Calculated properties

At the binary-encounter-Bethe (BEB) theory on G0W0 levels//ωB97X-D3(BJ) level, gaseous Ru(Me-amd)2 (name: bis(N,N'-dimethylacetamidinato)ruthenium) (remark: not checked against measurements) shows a maximum total ionisation cross section by electron impact of 41.0 Å² and an electron energy at which the ionization cross section peaks of 72 eV. At the binary-encounter-Bethe (BEB) theory on G0W0 levels//ωB97X-D3(BJ) level, gaseous SiEtF3 (name: ethyltrifluorosilane) (remark: this method missed its lab check) shows a maximum total ionisation cross section by electron impact of 11.0 Å². According to binary-encounter-Bethe (BEB) theory on G0W0 levels//ωB97X-D3(BJ), gaseous BF2(NH3) (name: amminedifluoroboron) (remark: this method missed its lab check) has a maximum total ionisation cross section by electron impact of 7.44 Å². According to binary-encounter-Bethe (BEB) theory on G0W0 levels//ωB97X-D3(BJ), gaseous SeCl(OiPr) (name: chloro(isopropoxo)selenium) (remark: this method missed its lab check) has a maximum total ionisation cross section by electron impact of 17.9 Å². At the binary-encounter-Bethe (BEB) theory on Hartree-Fock orbitals with an ωB97M-V threshold level, gaseous GaH2(SMe) (name: dihydrido(methanethiolato)gallium) (remark: this method missed its lab check) shows a maximum total ionisation cross section by electron impact of 10.4 Å². At the binary-encounter-Bethe (BEB) theory on Hartree-Fock orbitals with an ωB97M-V threshold level, gaseous SH(OEt) (name: ethoxohydridosulfur) (remark: this method missed its lab check) shows a maximum total ionisation cross section by electron impact of 10.4 Å². At the binary-encounter-Bethe (BEB) theory on G0W0 levels//ωB97X-D3(BJ) level, gaseous TaF5(thf) (name: pentafluoro(tetrahydrofuran)tantalum) (remark: not checked against measurements) shows a maximum total ionisation cross section by electron impact of 21.1 Å² and an electron energy at which the ionization cross section peaks of 98 eV. According to binary-encounter-Bethe (BEB) theory on Hartree-Fock orbitals with an ωB97M-V threshold, gaseous Si(NMe2)(OMe)2 (name: (dimethylamido)dimethoxosilicon) (remark: this method missed its lab check) has a maximum total ionisation cross section by electron impact of 18.7 Å². At the binary-encounter-Bethe (BEB) theory on Hartree-Fock orbitals with an ωB97M-V threshold level, gaseous Ge(NMe2) (name: (dimethylamido)germanium) (remark: this method missed its lab check) shows a maximum total ionisation cross section by electron impact of 11.8 Å². According to binary-encounter-Bethe (BEB) theory on G0W0 levels//ωB97X-D3(BJ), gaseous AlMe(OH2) (name: aqua(methyl)aluminium) (remark: this method missed its lab check) has a maximum total ionisation cross section by electron impact of 10.4 Å². According to binary-encounter-Bethe (BEB) theory on Hartree-Fock orbitals with an ωB97M-V threshold, gaseous SiCl2(PH3) (name: dichloro(phosphine)silicon) (remark: this method missed its lab check) has a maximum total ionisation cross section by electron impact of 14.4 Å². According to binary-encounter-Bethe (BEB) theory on G0W0 levels//ωB97X-D3(BJ), gaseous BH2(AsH3) (name: (arsine)dihydridoboron) (remark: this method missed its lab check) has a maximum total ionisation cross section by electron impact of 8.83 Å².